Calculated properties

[HSE06] monoclinic HfO2 (P21/c), vacancy of Hf next to a vacancy of O, on the O site with 3 Hf neighbours at a mean 2.08 Å, net spin 0 μB at charge -2 and 1 μB at charge -3, in a metastable form at charge -3 (remark: such energies were too low in their lab check): vertical photoionization energy for electron emission from charge state -3 = 1.92 eV
[HSE06] beta-Ga2O3 (C2/m), V_O–S_O center, on the O site with 3 Ga neighbours at a mean 1.91 Å and the O site with 3 Ga neighbours at a mean 1.91 Å, net spin 0 μB at charge +2 and 1 μB at charge +1, in a metastable form at charge +2 (remark: one charge is never the lowest (negative U); such energies were too low in their lab check): vertical photoionization energy for electron emission from charge state +1 = 2.39 eV